Simulation summary

Compound & Case & Functional & Remark & Result \\
\hline
gas-phase reaction Ru(EtCp)(dmpd) + NH3 → Ru(EtCp)(NH2) + Hdmpd & dmpd: 2,4-dimethylpentadienyl & ωB97M-V//PBE0-D3(BJ) & not checked against measurements & ΔrH(298 K) 212.1 kJ/mol; Gibbs free energy of reaction at 298 K and 1 bar 188 kJ/mol; Gibbs free energy of reaction at 500 K and 1 bar 172 kJ/mol; Gibbs free energy of reaction at 700 K and 1 bar 157 kJ/mol \\
gas-phase reaction La(NHMe)3 → LaH(NHMe)2 + HN=CH2 & - & PBE0-D3(BJ) & not checked against measurements & ΔrH(298 K) 213.6 kJ/mol; ΔS(298 K, 1 bar) for the reaction 161 J/(mol K) \\
gas-phase reaction SrCp2 + H2O → SrCp(OH) + CpH & - & CCSD(T)//PBE0-D3(BJ) & not checked against measurements & ΔrH(298 K) 68.6 kJ/mol \\
gas-phase reaction Ru(C2H5)Cp(CO)2 → RuHCp(CO)2 + C2H4 & - & CCSD(T)//PBE0-D3(BJ) & not checked against measurements & heat of reaction, ΔH, at 298 K 61.7 kJ/mol \\
the gas-phase silylation TaBr5 + Si2H6 → Ta(SiH3)Br4 + SiH3Br & - & CCSD(T)//ωB97X-D3(BJ) & not checked against measurements & reaction enthalpy ΔH$_{r}$ (298 K) 27.5 kJ/mol \\
gas-phase reaction CH3NHCH2CH2N(CH3)CH3 → CH3NHCHCH2 + HN(CH3)2 & - & optB88-vdW//PBE0-D3(BJ) & not checked against measurements & heat of reaction, ΔH, at 298 K 37.0 kJ/mol \\
gas-phase ligand exchange Ru(Me-amd)2(CO)2 + Al(CH3)3 → Ru(Me-amd)(CH3)(CO)2 + Al(Me-amd)(CH3)2 & Me-amd: N,N'-dimethylacetamidinate & PBE0-D3(BJ)//ωB97X-D3(BJ) (ωB97X-V for some structures) & not checked against measurements & reaction enthalpy ΔH$_{r}$ (298 K) -65.9 kJ/mol \\
gas-phase reaction AlMe2Cl + NH3 → AlMe2(NH2) + HCl & - & r2SCAN-D4//PBE0-D3(BJ) & not checked against measurements & ΔrH(298 K) 73.4 kJ/mol \\
ligand redistribution TiI4(g) + SiH2Cl2(g) → TiClI3(g) + SiH2ClI(g) & - & PBE0-D3(BJ)//ωB97X-D3(BJ) & not checked against measurements & reaction enthalpy ΔH$_{r}$ (298 K) 6.0 kJ/mol \\
the gas-phase reaction TeH(iPr) → Te + C3H8 & - & r2SCAN-D4//PBE0-D3(BJ) & not checked against measurements; spin-orbit coupling is treated only roughly & ΔrH(298 K) 73.5 kJ/mol \\
gas-phase reaction Al(CH3CH(CH3)O)Cl2 → Al(CH3CH(CH2)O)Cl + HCl & - & ωB97M(2)//PBE0-D3(BJ) & not checked against measurements & heat of reaction, ΔH, at 298 K 242.2 kJ/mol \\
the gas-phase protolysis GaF3 + N2H4 → Ga(NH2NH)F2 + HF & - & CCSD(T)//ωB97X-D3(BJ) & - & reaction enthalpy ΔH$_{r}$ (298 K) 25.8 kJ/mol \\